Computed values

r2SCAN gives CuAuSn3 (P-1) an imaginary part of the interband dielectric function at 0.5 eV of 193, an imaginary part of the interband dielectric function at 0.75 eV of 97, an imaginary part of the interband dielectric function at 1 eV of 59, an imaginary part of the interband dielectric function at 1.25 eV of 43, an imaginary part of the interband dielectric function at 1.5 eV of 30 and an imaginary part of the interband dielectric function at 2 eV of 18. r2SCAN gives MgPtSn2 (P21/m) an imaginary part of the interband dielectric function at 3 eV of 15 and an imaginary part of the interband dielectric function at 5 eV of 7.3. r2SCAN predicts that YZn8 (I4/mmm) has an imaginary part of the interband dielectric function at 0.5 eV of 60, an imaginary part of the interband dielectric function at 0.75 eV of 77, an imaginary part of the interband dielectric function at 1 eV of 83, an imaginary part of the interband dielectric function at 1.25 eV of 73, an imaginary part of the interband dielectric function at 1.5 eV of 47 and an imaginary part of the interband dielectric function at 2 eV of 25. r2SCAN gives Li7Mg (Fm-3m) an imaginary part of the interband dielectric function at 3 eV of 2.3 and an imaginary part of the interband dielectric function at 5 eV of 0.79.